{"formula": "Cs2Rb2Fe3O5", "sg": "P-1", "xc": "r2SCAN", "maximum local spin moment [μ_B]": 3.570}
{"formula": "EuPb6F12Br2", "sg": "P-6", "xc": "PBE+U", "maximum local spin moment [μ_B]": 6.730}
{"formula": "Sr2CoAl3O8", "sg": "P2_1", "xc": "PBE+U", "maximum local spin moment [μ_B]": 3.040}
{"formula": "Mn2Os2O7", "sg": "Fd-3m", "xc": "PBE+U", "maximum local spin moment [μ_B]": 4.610}
{"formula": "chromium(II) bromide (CrBr2)", "sg": "P4_2/mnm", "xc": "r2SCAN", "maximum local spin moment [μ_B]": 3.549}
{"formula": "Mg3MnO4", "sg": "Pm-3m", "case": "under biaxial strain of -1% in the (001) plane", "xc": "PBEsol", "maximum local spin moment [μ_B]": 4.234, "total energy per atom referenced to zero strain [meV atom⁻¹]": 1.973, "average of the two in-plane principal stresses (tension taken as positive) [GPa]": -3.091}
{"formula": "Cs2NaFeF6", "sg": "Fm-3m", "case": "under biaxial strain of -4.5% in the (001) plane", "xc": "mBJ", "maximum local spin moment [μ_B]": 4.272}
{"formula": "Mn2Zn2Nb2O9", "sg": "P-3c1", "xc": "r2SCAN", "maximum local spin moment [μ_B]": 4.480}
{"formula": "Sr3Ni2WO9", "sg": "P-3m1", "xc": "PBE+U", "maximum local spin moment [μ_B]": 1.570}
{"formula": "Li3IrMn2O6", "sg": "C2/m", "xc": "r2SCAN", "maximum local spin moment [μ_B]": 3.900}
{"formula": "Na3TlNi4F12", "sg": "Amm2", "xc": "r2SCAN", "maximum local spin moment [μ_B]": 1.740}
{"formula": "corundum vanadium sesquioxide", "xc": "LDA", "maximum local spin moment [μ_B]": 1.087, "experiment": "ordered moment 1.2 μB (for V)"}
{"formula": "Ag14Mn2O9", "sg": "P3", "xc": "PBE+U", "maximum local spin moment [μ_B]": 4.530}
{"formula": "ZnSbCoO4", "sg": "P4_322", "xc": "r2SCAN", "maximum local spin moment [μ_B]": 2.590}
{"formula": "rutile NiF2", "sg": "P42/mnm", "case": "+0.8% biaxial strain in the (001) plane", "xc": "PBE+U", "maximum local spin moment [μ_B]": 1.769, "experiment": "unstrained NiF2 (tetragonal, P42/mnm): ordered moment 2 μB (for Ni, 23 K)"}
{"formula": "MnNiP2S6", "sg": "C2", "xc": "rev-vdW-DF2", "maximum local spin moment [μ_B]": 4.062}